First-principles data

r2SCAN+rVV10 gives the 197Au Mössbauer resonance in orthorhombic AuSn3Sb2 (Immm) a quadrupolar splitting for Au of -1.46 mm/s, a main component Vzz of the EFG tensor at Au of -13.4 ×10²¹ V/m² and a η of the EFG at Au of 0.41.

r2SCAN gives the 197Au Mössbauer resonance in orthorhombic Sr2Au2Ge3 (Cmcm) a quadrupolar splitting for Au of 1.51 mm/s, a main component Vzz of the EFG tensor at Au of 13.0 ×10²¹ V/m² and a η of the EFG at Au of 0.77.

r2SCAN predicts that the 193Ir Mössbauer spectrum of Y2IrPdGa4 (Amm2) has a quadrupolar splitting for Ir of 1.89 mm/s, a main component Vzz of the EFG tensor at Ir of 11.6 ×10²¹ V/m² and a η of the EFG at Ir of 0.58.

r2SCAN gives the 197Au Mössbauer resonance in orthorhombic GdAu (Cmcm) a quadrupolar splitting for Au of 2.02 mm/s, a main component Vzz of the EFG tensor at Au of 19.0 ×10²¹ V/m² and a η of the EFG at Au of 0.15.

r2SCAN gives the 197Au Mössbauer resonance in tetragonal La2AuZn4Si3 (P-4m2) a quadrupolar splitting for Au of -2.43 mm/s, a main component Vzz of the EFG tensor at Au of -22.9 ×10²¹ V/m² and a η of the EFG at Au of 0.00.

r2SCAN gives the 193Ir Mössbauer spectrum of Y3RhIr2Zn3 (P-62m) a quadrupolar splitting for Ir of 3.25 mm/s, a main component Vzz of the EFG tensor at Ir of 21.1 ×10²¹ V/m² and a η of the EFG at Ir of 0.00.

r2SCAN gives the 197Au Mössbauer resonance in trigonal SrMgAu2Ge2 (P-3m1) a quadrupolar splitting for Au of 2.44 mm/s, a main component Vzz of the EFG tensor at Au of 23.0 ×10²¹ V/m² and a η of the EFG at Au of 0.00.

r2SCAN predicts that the 193Ir Mössbauer resonance in cubic Ti6IrSb (Pm-3) has a quadrupolar splitting for Ir of -0.07 mm/s, a main component Vzz of the EFG tensor at Ir of -0.47 ×10²¹ V/m² and a η of the EFG at Ir of 0.37.